HSE06 predicts that a (010) surface slab of AgAlTe₂ (t_film ≈ 9 Å, surface ∥ parent {110}_cubic, outermost Te → S) has an ionization potential of 6.41 eV.

vdW-DF-C09 gives an AgInSe₂(11-20) slab (space group R3m) (8.6 Å thick) an ionization potential of 5.42 eV.

BLYP+D3(BJ) gives a CsMgBi(1 0 0) slab (space group P4/nmm) (10.0 Å thick) an ionization potential of 2.39 eV.

LDA predicts that a 2D slab of V₂CdBr₆ (space group C2/m) (1-layer) (remark: not the ground state) has an ionization potential of 4.51 eV.

LDA gives a MgCN₂(11-20) slab (space group R-3m) (9.8 Å thick) an ionization potential of 5.80 eV.

HSE06 gives a 2D slab of CrOCl (space group Pmmn) (N = 2 layers) an ionization potential of 7.64 eV.

HSE06 predicts that a sheet of In2Si2Te5S (remark: doubtful) has an ionization potential of 5.78 eV.

HISS+SOC predicts that the (010) surface of CdSbO2Cl (space group P21/m) (12.0 Å film) has an ionization potential of 6.78 eV.

r²SCAN+rVV10 gives a Li₃BrI₂(0 1 0) slab (space group Imm2) (13.1 Å thick) an ionization potential of 6.97 eV.

HISS+SOC predicts that a CsLi₂Sb(1 0 0) slab (space group Pmmn) (19.1 Å thick) has an ionization potential of 3.70 eV.

HSE06 gives a K₃NbSe₂Te₂(1 1 0) slab (space group Fmm2) (12.1 Å thick) an ionization potential of 5.62 eV.

PBEsol gives an In₂Ga₃AsSb₄(0 1 0) slab (space group Imm2) (8.8 Å thick) an ionization potential of 4.49 eV.

HSE06 predicts that a CsZnAs(0 1 0) slab (space group C2/m) (8.3 Å thick) has an ionization potential of 2.83 eV.

HSE03+SOC gives a NbSeI(0 0 1) slab (space group F-43m) (10.7 Å thick) (remark: doubtful: this k-mesh is coarse for a metal) an ionization potential of 5.16 eV.

PBEsol+D3(BJ) gives a 2D slab of BiSb₃Se₄Te₂ (space group Cm) (1-layer) an ionization potential of 5.68 eV.

SCAN+rVV10 gives the (100) surface of Cd5SSe4 (space group I-4m2) (4.3 Å film) an ionization potential of 5.98 eV.

r²SCAN gives an Al₂CS(1 1 0) slab (space group I-42d) (8.9 Å thick) an ionization potential of 5.16 eV.

HSE06 predicts that a LiBeN(0 0 1) slab (space group P2₁/c) (11.8 Å thick) has an ionization potential of 5.69 eV.

HSE06 gives the (11-20) surface of CaPb2Te3 (space group P-3m1) (11.3 Å film) an ionization potential of 4.79 eV.

PBEsol predicts that a Sc₄GaN₅(0 1 0) slab (space group Immm) (6.7 Å thick) has an ionization potential of 3.86 eV.

HSE06 predicts that a tin atom occupying a gallium lattice site (next to 1 Ga and 3 Te) in a sheet of Ga₂TeS (1/18 substitution) (remark: doubtful) has an ionization potential of 3.93 eV.

HISS predicts that a 2D slab of MoSSe (space group R3m) (1-layer) (remark: doubtful) has an ionization potential of 6.65 eV.

HSE06 predicts that a (001) film of CaMgF4 (about 8 Å thick (on the ordered crystal's own axes), with Br for the outermost F) has an ionization potential of 7.90 eV.

PBEsol predicts that S substituting for I (next to 2 Ca and 1 Sr) in a sheet of Sr2CaI6 (1 in 18) has an ionization potential of 6.24 eV.

HSE06 predicts that a 2D slab of ZnMoF₆ (space group C2/m) (N = 2 layers) has an ionization potential of 7.78 eV.

LDA predicts that a Mg₂MnSe₃(1 0 0) slab (space group Imm2) (8.4 Å thick) (remark: not the ground state) has an ionization potential of 5.61 eV.

r²SCAN gives a 2D slab of Te₂As₂Se an ionization potential of 5.04 eV.

r²SCAN predicts that a Na₂LiPSe₄(1 0 0) slab (space group I-4) (10.7 Å thick) has an ionization potential of 5.74 eV.

r²SCAN+D3(BJ) predicts that a 2D slab of LiCN₄H₂O (space group P-1) (1-layer) has an ionization potential of 5.95 eV.

HSE03 gives a MgHgSe₂(0 1 0) slab (space group Cm) (4.3 Å thick) an ionization potential of 6.32 eV.

HSE12s predicts that the (010) surface of CaNb2O6 (space group C2/m) (7.6 Å film) has an ionization potential of 7.93 eV.

PBEsol predicts that a RbLaSe₂(11-20) slab (space group R-3m) (17.6 Å thick) has an ionization potential of 4.29 eV.